PbSn3CaS5 in Imm2 by vdW-DF3-opt1 (remark: doubtful: it includes the strain energy of another functional's geometry) => ΔE_f -0.94 eV per atom
CsCdP in P63/mmc by PBEsol => ΔE_f -0.34 eV per atom
Ti2TaGe3 in Pmmm by PBEsol => ΔE_f -0.33 eV per atom
La2MgGeO6 in C2/m by r²SCAN => ΔE_f -3.12 eV per atom
InCuZr in P63/mmc by PBEsol => ΔE_f -0.27 eV per atom
Ga5N2P3 in Imm2 by r²SCAN => ΔE_f -0.39 eV per atom
Na2RbSbO4 in I-42m by LDA (remark: doubtful: it includes the strain energy of another functional's geometry) => ΔE_f -1.78 eV per atom
Ni2Sc2Si in Immm by SevenNet-l3i5 (machine-learned potential) => ΔE_f -0.74 eV per atom
AuAgCs3I in I4/mmm by SCAN (remark: doubtful: it includes the strain energy of another functional's geometry) => ΔE_f -0.73 eV per atom
InAg2 in C2/c by MS0 => ΔE_f -0.08 eV per atom
Al2Ru in Fm-3m by PBEsol => ΔE_f -0.29 eV per atom
Cd3BeS2Se2 in R3m by r²SCAN+D3(BJ)-ATM => ΔE_f -0.79 eV per atom